With DFT-r2SCAN, we obtain for YB2C [Pbam] a bulk modulus of 185 GPa.
With DFT-r2SCAN, we obtain for KPa2ScP4 [R-3m] a bulk modulus of 61 GPa.